{"compound": "Ge4Si", "space_group": "Imm2", "system": "neutral silicon vacancy defect, supercell size: 30 atoms", "method": "r2SCAN meta-GGA", "average nearest-neighbor outward relaxation at the defect site [Å]": -0.517, "maximum atomic displacement in the host lattice [Å]": 1.907}
{"compound": "AlGaIn2P4 (010) surface", "space_group": "Cm", "system": "4.0 Å thick", "method": "DFT (PBE)", "E_vac − E_CBM [eV]": 3.58}
{"compound": "NbWMoSi6", "space_group": "Fmm2", "system": "(100) surface, 4.6 Å film", "method": "DFT (PBEsol)", "specific surface energy [J m-2]": 2.31}
{"compound": "SiTi", "space_group": "Cmmm", "method": "LDA (VWN)", "N(E) within ~0.2 eV of EF [states/eV per atom]": 0.566, "Fermi-surface average of vF [10⁵ m/s]": 4.594}
{"compound": "BiC6P2V3", "system": "sheet", "method": "optB88-vdW", "remark": "doubtful: it includes the strain energy of another functional's geometry", "ΔE_mix vs. isostructural 2D BiVC2 and 2D PVC2 [meV per atom]": -81.70}
{"compound": "tetragonal OSn", "measured": "formation enthalpy -285.8 kJ/mol (298 K)", "method": "MACE-MPA-0 (machine-learned potential)", "remark": "doubtful: it includes the strain energy of another functional's geometry", "E_f [eV per atom]": -1.39}
{"compound": "In2N5Sc3", "space_group": "C2/m", "method": "DFT (PBE)", "remark": "without LO-TO splitting", "maximum zone-center phonon frequency (no LO-TO splitting) [1/cm]": 560}
{"compound": "PtSe2Te2Ti", "space_group": "Pm", "system": "phosphorus incorporated on the selenium sublattice (next to 1 Pt and 2 Ti), 1/8 substitution", "method": "rev-vdW-DF2", "N(E) within ~0.4 eV of EF [states/eV per atom]": 0.291}